Computed values

With r²SCAN on HSE06 geometries, we obtain for N on O's site next to Sr on Hf's site in monoclinic HfO2 [P21/c] (charge +2, spin 1/2, on the O site with 3 Hf at a mean 2.08 Å, about C1 symmetry, nucleus: O with 1 N at 1.34 Å, 2 Hf at 2.14 to 2.36 Å and 1 Sr at 2.37 Å, 1.34 Å from the atom with the most spin) an oxygen-17 quadrupole coupling constant (QCC) of -11.8 MHz and a net spin within the atom's Voronoi cell of 0.138 electrons.

Calculations on water-induced Si–O bond scission in aqueous SiF₃-OSiH₃ (a molecular model of SiO₂) (1 additional explicit water molecule(s), neat water, associative pathway) with ωB97M-V/C-PCM//B3LYP-D4 (remark: this method missed its lab check; the change with temperature is unreliable) yield a log10(k_Eyring/s⁻¹) per bond at 80 °C in pure water of 2.3 and a log10(k_Eyring/s⁻¹) per bond at 160 °C in pure water of 2.8.